First-principles data

When Sn on Si's site next to a vacancy of O in alpha-quartz SiO2 in P3221 (net spin 0 μB at charge 0 and 1 μB at charge -1) is calculated with hybrid DFT (HSE06), the E(0/-1) - E_VBM is 6.44 eV and the E_CBM - E(0/-1) is 1.38 eV.